{"compound": "K2FeGeSi2O9", "space_group": "P21/m", "method": "r²SCAN+U", "remark": "the magnetic order is undecided", "net moment [μB/atom]": 0.3}
{"compound": "PtBeBr₆", "space_group": "P1, no. 1", "method": "r2SCAN meta-GGA", "net moment [μB/atom]": 0.0}
{"compound": "K₂B₃N₄H", "space_group": "P2₁/c, no. 14", "method": "r2SCAN meta-GGA", "net moment [μB/atom]": 0.0}
{"compound": "Mg2RuCl6", "space_group": "C2/m", "method": "r²SCANh", "net moment [μB/atom]": 0.0}
{"compound": "Ti₃Sc₂C₄", "space_group": "C2/m, no. 12", "method": "r2SCAN meta-GGA", "remark": "the magnetic order is undecided", "net moment [μB/atom]": 0.0}
{"compound": "rock-salt argentous fluoride", "space_group": "Fm3̄m, no. 225", "method": "r²SCAN+rVV10", "net moment [μB/atom]": 0.0}
{"compound": "Al₂PtOs₃ZrHfBa", "space_group": "Pmmn, no. 59", "method": "r2SCAN meta-GGA", "net moment [μB/atom]": 0.0}
{"compound": "PdNi₂Co₃", "space_group": "C2/m, no. 12", "method": "r2SCAN meta-GGA", "net moment [μB/atom]": 1.2}